## C solute in Al at 700 K
r2SCAN meta-GGA results
Gibbs free energy of grain boundary segregation: -0.475 eV
E_seg at the most stable site: -0.771 eV
volume change per dissolved impurity atom: 6.55 Å3

## film of rhombohedral PtCoO2(0001) on rhombohedral NaInS2(10-14)
r2SCAN+rVV10 with HSE06 band edges results
remark: this method failed a lab check: a barrier's change between two metals on one substrate
Schottky barrier to the conduction band: 0.112 eV
Schottky barrier to the valence band: 2.69 eV

## single-layer SnSe2 contacted by Sb(0001)
r2SCAN+rVV10 results
unrelaxed work of separation W_sep: 0.277 J/m^2
sheet-to-surface distance: 3.25 Å
work function Φ of the contact: 4.35 eV
E_vac(with sheet) − E_vac(without sheet): 0.830 eV

## cubic ZrN
r2SCAN meta-GGA results
magnetization M: 0.00 Bohr magnetons per atom

## orthorhombic BaTiO3(100)/trigonal SrZn2As2(10-11)
r2SCAN+rVV10 results
ideal work of separation: 1.20 J/m^2
shortest distance across the interface: 2.29 Å
interface dipole potential: 0.0161 eV

## Pm-3m SrTiO3(110) on F-43m AlAs(110)
r2SCAN+rVV10 results
ideal work of separation: 1.70 J/m^2
shortest distance across the interface: 1.81 Å
interface dipole potential: -1.94 eV

## junction between ZnSe and CdSe, pseudomorphic on Zn0.52Cd0.48Se(110)
HSE06 + spin-orbit coupling results
CBO (CdSe relative to ZnSe): -0.446 eV
VBO (ZnSe relative to CdSe): -0.120 eV
theoretical energy gap of ZnSe: 1.85 eV
theoretical energy gap of CdSe: 1.29 eV
observed: the interface of CdSe with ZnSe: conduction band offset 826 meV (in size), valence band offset 230 meV (in size)

## cubic Pt(111)/monoclinic Ba2Bi2O5(100)
r2SCAN+rVV10 results
remark: this method failed a lab check: work of separation
ideal work of separation: 1.23 J/m^2

## cubic Ag(111)/GaSe(0001) [P6_3/mmc]
r2SCAN+rVV10 results
shortest distance across the interface: 2.94 Å
interface dipole potential: 0.563 eV

## P-4m2 HgCdTe2(100) [zincblende (110)] on P-31m CdAs2O6(10-10)
r2SCAN+rVV10 with HSE06 band edges results
VBO (HgCdTe2 relative to CdAs2O6): 3.61 eV
CBO (HgCdTe2 relative to CdAs2O6): -0.175 eV

## orthorhombic Ca2Si(011)/cubic BaF2(110)
r2SCAN+rVV10 results
ideal work of separation: 1.05 J/m^2
shortest distance across the interface: 2.25 Å
interface dipole potential: 1.76 eV

## film of tetragonal Sn(100) on cubic CsAu(110)
r2SCAN+rVV10 with HSE06 band edges results
remark: this method failed a lab check: a barrier's change between two metals on one substrate
Schottky barrier to the conduction band: 0.233 eV
Schottky barrier to the valence band: 0.838 eV

## Ag(001)/Sn-terminated SrSnO3(010) interface
r2SCAN+rVV10 with HSE06 band edges results
Schottky barrier to the conduction band: 1.02 eV

## junction between Al0.9375Ga0.0625As0.5P0.5 and ZnxMg1−xS (x = 0.0625), pseudomorphic on Ge(110)
HSE06 + spin-orbit coupling results
VBO (Al0.9375Ga0.0625As0.5P0.5 relative to Zn0.0625Mg0.9375S): 2.07 eV
theoretical energy gap of Al0.9375Ga0.0625As0.5P0.5: 2.00 eV
theoretical energy gap of Zn0.0625Mg0.9375S: 4.37 eV

## hexagonal Co(10-10)/cubic MnS(100)
r2SCAN+rVV10 results
remark: this method failed a lab check: work of separation
ideal work of separation: 1.71 J/m^2

## tetragonal Ba2SnO4(001)/rhombohedral Ba3Nb2O8(01-12)
r2SCAN+rVV10 results
ideal work of separation: 0.573 J/m^2
shortest distance across the interface: 2.57 Å
interface dipole potential: -0.424 eV

## Zn0.375Cd0.625S/Ge on GaAs(110)
HSE06 + spin-orbit coupling results
remark: this method failed a lab check: barrier for electrons
CBO (Ge relative to Zn0.375Cd0.625S): 0.274 eV

## interface between amorphous PrYO3 and GaN
r2SCAN meta-GGA results
remark: a learned potential made the glass
density of the insulating layer: 5.57 g/cm3
insulator ε∞: 3.92

## film of orthorhombic NiSi(001) on orthorhombic In4Se3(010)
r2SCAN+rVV10 with HSE06 band edges results
remark: this method failed a lab check: a barrier's change between two metals on one substrate
Schottky barrier to the conduction band: 0.0880 eV
Schottky barrier to the valence band: 0.535 eV

## P63/mmc Ti2GaN(0001) on Fm-3m Cu(110), fit 4
r2SCAN+rVV10 results
ideal work of separation: 4.25 J/m^2
shortest distance across the interface: 2.48 Å
ΔΦ (Ti2GaN relative to Cu): 0.382 eV

## hexagonal NbGe2(10-10)/tetragonal BaTiO3(110)
r2SCAN+rVV10 results
remark: this method failed a lab check: work of separation
ideal work of separation: 1.63 J/m^2

## tetragonal Rb2HgO2(101) deposited on cubic GaP(100), coincidence cell 2
r2SCAN+rVV10 with HSE06 band edges results
VBO (Rb2HgO2 relative to GaP): -1.97 eV
CBO (Rb2HgO2 relative to GaP): -0.792 eV

## orthorhombic RbO(001) deposited on cubic Cu2O(110)
r2SCAN+rVV10 with HSE06 band edges results
VBO (RbO relative to Cu2O): 0.411 eV
CBO (RbO relative to Cu2O): 1.96 eV

## Pm-3m NbO(100) on P41212 TeO2(101)
r2SCAN+rVV10 results
remark: this method failed a lab check: work of separation
ideal work of separation: 3.42 J/m^2